{"formula": "orthorhombic PdSiO₂F₂", "sg": "Cmcm, No. 63", "xc": "HSE06 hybrid DFT", "calculated smallest direct band-gap energy Eg,dir [eV]": 3.42}
{"formula": "HfOsSi", "sg": "Ima2", "xc": "r2SCAN meta-GGA", "density ρ [g/cc]": 14.12, "crystal binding energy relative to isolated atoms [eV atom⁻¹]": 7.29, "density of states at the Fermi level [per eV per atom]": 0.26}